Simulation summary

r2SCAN gives YAlGa$_{4}$N$_{6}$ (Cm) (remark: doubtful: it includes the strain energy of another functional's geometry) an energy of formation of -0.91 eV per atom.

optB88-vdW gives Ge$_{2}$BiSbTe$_{5}$ (R3m) an energy of formation of -0.14 eV per atom.

MACE-MPA-0 (machine-learned potential) gives BaPbNb$_{2}$O$_{6}$ (Fm$\bar{3}$m) an energy of formation of -2.48 eV per atom.

PBEsol gives InGa3Al2P6 (P3m1) an energy of formation of -0.40 eV per atom.

PBEsol gives Ge$_{3}$Sn (R3m) (remark: doubtful: it includes the strain energy of another functional's geometry) an energy of formation of 0.05 eV per atom.

PBE gives TiMnCuP (I4$_{1}$/amd) an energy of formation of -0.55 eV per atom.

PBEsol predicts that cristobalite-type BAsO4 (I-4) has an energy of formation of -1.76 eV per atom.

PBE gives ScAlN$_{2}$ (C2/m) (remark: doubtful: it includes the strain energy of another functional's geometry) an energy of formation of -1.51 eV per atom.

LDA gives Nb$_{2}$W$_{2}$Se$_{7}$Te (P3m1) (remark: doubtful: it includes the strain energy of another functional's geometry) an energy of formation of -0.67 eV per atom.

PET-OMAD-S (machine-learned potential) predicts that K$_{2}$GeAs$_{2}$ (Ibam) has an energy of formation of -0.38 eV per atom.

PBE gives VMo$_{3}$Ge$_{4}$Si$_{4}$ (Imm2) an energy of formation of -0.27 eV per atom.

PBEsol gives PtPd$_{3}$Si$_{4}$ (R3) an energy of formation of -0.46 eV per atom.

PET-MAD-S 1.6 (machine-learned potential) gives Pb$_{4}$SSe$_{3}$ (Pmm2) (starting from the Pm structure) (remark: doubtful: it includes the strain energy of another functional's geometry) an energy of formation of -0.68 eV per atom.

PBEsol predicts that In8P3As5 (Pm) (Pm order with 46% unlike pairs) has an energy of formation of -0.20 eV per atom.

PBEsol predicts that ErTaC2 (R-3m) has an energy of formation of -0.53 eV per atom.

PBE predicts that Ga2InN3 (I4/mmm) has an energy of formation of 0.19 eV per atom.